* amorphous InGaZnO_x (In/Ga/Zn molar ratio 4/2/3), O atom (bonded to 1 In, 1 Ga and 1 Zn; 3.15 Å from the defect) at interstitial H (charge -1; as a hydroxyl; nearest metals Zn at 2.3 Å, Ga at 2.3 Å, Zn at 2.6 Å, Zn at 2.7 Å and In at 2.7 Å): r²SCAN (remark: such values missed their lab check; a learned potential made the glass; metals trap two of the electrons, and in HSE06 such forms are almost never as stable as charge +1) quadrupole coupling C_Q of ¹⁷O 4.52 MHz, field-gradient asymmetry η 0.74
* InGaZnO<sub>4</sub> with an amorphous structure, O atom (bonded to 2 Ga and 1 Zn; 2.77 Å from the defect) at an O vacancy (charge 0; the missing O was bonded to 3 In and 1 Ga; nearest metals In at 1.7 Å, In at 2.2 Å, Ga at 2.2 Å, In at 2.3 Å and Ga at 3.5 Å): HSE06 on r²SCAN geometries (remark: such values missed their lab check; a learned potential made the glass; it may ionize in a larger cell) quadrupole coupling C_Q of ¹⁷O 4.73 MHz
* amorphous InGaZnO_x (In/Ga/Zn molar ratio 2/1/2), O atom (bonded to 2 Ga and 1 Zn at 1.81 to 1.93 Å), quenched sample no. 3, free of defects: HSE06 on r²SCAN geometries (remark: such values missed their lab check; a learned potential made the glass) quadrupole coupling C_Q of ¹⁷O 4.57 MHz
* amorphous InGaZnO_x (In/Ga/Zn molar ratio 1/1/2), O atom (bonded to 2 In, 1 Ga and 1 Zn; 2.83 Å from the defect) at an O vacancy (charge 0; the missing O was bonded to 1 In, 1 Ga and 1 Zn; nearest metals Ga at 1.4 Å, In at 1.8 Å, Zn at 2.4 Å, Zn at 3.2 Å and Zn at 3.3 Å): HSE06 on r²SCAN geometries (remark: such values missed their lab check; a learned potential made the glass) quadrupole coupling C_Q of ¹⁷O 1.39 MHz
* amorphous InGaZnO_x (In/Ga/Zn molar ratio 3/1/1), O atom (of a hydroxyl; neighbours In at 2.13 Å (which has 6 O), In at 2.18 Å (6 O), In at 2.25 Å (6 O); H at 0.975 Å; 0.98 Å from the defect) at interstitial H (charge +1; as a hydroxyl; nearest metals In at 2.4 Å, In at 2.5 Å, In at 2.6 Å, Ga at 3.1 Å and In at 3.1 Å): r²SCAN (remark: such values missed their lab check; a learned potential made the glass) quadrupole coupling C_Q of ¹⁷O -5.61 MHz, field-gradient asymmetry η 0.14
* amorphous InGaZnO_x (In/Ga/Zn molar ratio 2/3/1), O atom (bonded to 1 In, 1 Ga and 1 Zn; 3.45 Å from the defect) at interstitial H (charge +1; as a hydroxyl; nearest metals In at 2.7 Å, In at 2.8 Å, In at 2.9 Å, In at 2.9 Å and In at 3.0 Å): r²SCAN (remark: such values missed their lab check; a learned potential made the glass) quadrupole coupling C_Q of ¹⁷O 5.30 MHz, field-gradient asymmetry η 0.60
* amorphous InGaZnO_x (In/Ga/Zn molar ratio 2/1/1), O atom (neighbours Zn at 1.99 Å (which has 4 O), In at 2.06 Å (5 O), In at 2.18 Å (6 O); 2.84 Å from the defect) at an O vacancy holding one H (charge -1; as H on metal; the missing O was bonded to 2 In and 2 Zn; nearest metals Zn at 1.5 Å, In at 2.1 Å, In at 2.2 Å, Zn at 2.4 Å and In at 3.4 Å): HSE06 on r²SCAN geometries (remark: such values missed their lab check; a learned potential made the glass; it may ionize in a larger cell; metals trap two of the electrons, and in HSE06 such forms are almost never as stable as charge +1; the sign means little, as η is near 1) quadrupole coupling C_Q of ¹⁷O -5.63 MHz, field-gradient asymmetry η 0.98
* amorphous Ga2O3, O atom (bonded to 3 Ga; 3.88 Å from the defect) at interstitial H (charge -1; as a hydroxyl; nearest metals Ga at 2.5 Å, Ga at 2.5 Å, Ga at 2.8 Å, Ga at 3.0 Å and Ga at 3.0 Å): LAK on r²SCAN geometries (remark: such values missed their lab check; a learned potential made the glass; metals trap two of the electrons, and in HSE06 such forms are almost never as stable as charge +1; includes a lasting rearrangement of the glass) quadrupole coupling C_Q of ¹⁷O 6.61 MHz
* amorphous InGaZnO_x (In/Ga/Zn molar ratio 2/2/1), O atom (bonded to 1 In, 2 Ga and 1 Zn at 1.93 to 2.16 Å), quenched sample no. 3, free of defects: r²SCAN with semicore states (remark: such values missed their lab check; a learned potential made the glass) quadrupole coupling C_Q of ¹⁷O 3.63 MHz
* amorphous InGaZnO_x (In/Ga/Zn molar ratio 3/1/2), O atom (bonded to 3 In and 1 Ga; 2.89 Å from the defect) at an O vacancy holding one H (charge -1; as H on metal; the missing O was bonded to 2 In, 1 Ga and 1 Zn; nearest metals Ga at 1.9 Å, Zn at 1.9 Å, In at 2.1 Å, In at 2.3 Å and In at 3.7 Å): LAK on r²SCAN geometries (remark: such values missed their lab check; a learned potential made the glass; metals trap two of the electrons, and in HSE06 such forms are almost never as stable as charge +1) quadrupole coupling C_Q of ¹⁷O 3.57 MHz